Simulation summary

InAl3AsSb3 (Cm) by r²SCAN -> conduction-band effective mass 0.16 m₀
TlRb2SbO4 (Imm2) by LDA -> conduction-band effective mass 0.68 m₀
CsNaHgS2 (I-4m2) by PBEsol -> conduction-band effective mass 0.19 m₀
Al2MgTe4 (I-4) by N12 -> conduction-band effective mass 0.26 m₀
Ca4HgO5 (I4/m) by r²SCAN -> conduction-band effective mass 0.44 m₀
SnPSe (Immm) by optPBE-vdW (remark: doubtful: the gap is so narrow that the bands may be inverted) -> conduction-band effective mass 0.33 m₀
PbCa2S3 (P-3m1) by PBEsol -> conduction-band effective mass 0.32 m₀
TiSiC2 (P-4m2) by TASK -> conduction-band effective mass 0.50 m₀
Cd2K3Cl7 (I4/mmm) by r2SCAN+rVV10 -> conduction-band effective mass 0.45 m₀
LiCuAl2Se4 (I-4) by MS0 -> conduction-band effective mass 0.21 m₀
Ga3InBNP4 (Cm) by r²SCAN -> conduction-band effective mass 0.38 m₀
Bi2Ba6SbBr3 (C2/m) by r²SCAN (remark: doubtful) -> conduction-band effective mass 0.42 m₀
MgCdAl4O8 (F-43m) by PBEsol -> conduction-band effective mass 0.34 m₀
Au2MgO4 (I4_1/a) by r2SCAN+D3(BJ) -> conduction-band effective mass 3.37 m₀
ZnCu2SiS2Se2 (C2) by PBEsol -> conduction-band effective mass 0.14 m₀
GaKRbF5 (Pmmm) by TM -> conduction-band effective mass 0.58 m₀
SnSc4O8 (C2/m) by PBEsol (remark: doubtful) -> conduction-band effective mass 0.95 m₀
Zn4Cd3S7 (R3m) by r2SCAN+rVV10 -> conduction-band effective mass 0.18 m₀
SiSe2 (I-42d) by PBEsol -> conduction-band effective mass 0.49 m₀
Cu2Lu2Sr2Se3S3 (Cm) by OFR2 -> conduction-band effective mass 0.59 m₀
ordered Al0.25Ga0.75Se (C2) by HSE06 -> conduction-band effective mass 0.24 m₀
Mg3BN3 (P4/mmm) by r²SCAN -> conduction-band effective mass 0.30 m₀
Ru3OsSe8 (R-3) by mBEEF -> conduction-band effective mass 0.32 m₀
In2ScN3 (Imm2) by PBEsol -> conduction-band effective mass 0.25 m₀